First-principles data

r2SCAN+U run on lutetium nickelate (LuNiO3) (space group #14), neutral Ni vacancy, site 2a at 0 0 0, Ni-rich finished: formation energy = 4.01 eV
r2SCAN run on AlTa3C2 MAX phase, neutral Al vacancy, Al-rich finished: formation energy = 3.20 eV
r2SCAN run on strontium pernitride (SrN2) (space group #139), neutral Sr vacancy, Sr-rich finished: formation energy = 3.49 eV
r2SCAN+rVV10 run on inverse perovskite Ba3GeO (space group #62), neutral Ge vacancy, Ge-rich finished: formation energy = 2.84 eV
r2SCAN run on chalcopyrite zinc germanium diphosphide (space group #122), neutral P vacancy, P-rich finished: formation energy = 2.40 eV
r2SCAN run on IrRu7O16 (space group #71), neutral Ru vacancy, site 2a at 0 0 0, Ru-rich finished: formation energy = 3.66 eV
r2SCAN run on NbCa2N3 (space group #15), neutral Nb vacancy, Nb-rich finished: formation energy = 8.69 eV
r2SCAN run on Bi2Se3O10 (space group #15), neutral O vacancy, site 8f at 0.09 0.01 0.3, O-rich finished: formation energy = 0.83 eV
r2SCAN run on A-site-ordered perovskite calcium copper ruthenate, neutral Ca vacancy, Ca-rich finished: formation energy = 5.94 eV
r2SCAN run on BaSiB2Se6 (space group #1), neutral Se vacancy, site 1a at 0.13 0.32 0.55, Se-rich finished: formation energy = 2.19 eV
r2SCAN run on VTi3N4 (space group #221), neutral Ti vacancy, Ti-rich finished: formation energy = 3.52 eV
r2SCAN run on K2NiF4-type dibarium stannate, neutral Sn vacancy, Sn-rich finished: formation energy = 9.98 eV
r2SCAN+U run on MoY2O5 (space group #62), neutral O vacancy, site 4c at 0.0 0.25 0.93, O-rich finished: formation energy = 5.10 eV
r2SCAN run on zinc-blende CdS (space group F-43m), neutral Cd vacancy, Cd-rich finished: formation energy = 4.35 eV
r2SCAN run on MnZrSi2 (space group #55), neutral Mn vacancy, site 8i at 0.09 0.75 0.25, Mn-rich finished: formation energy = 2.13 eV
r2SCAN run on ferroelectric lithium metatantalate (space group #161), neutral O vacancy, O-rich finished: formation energy = 6.94 eV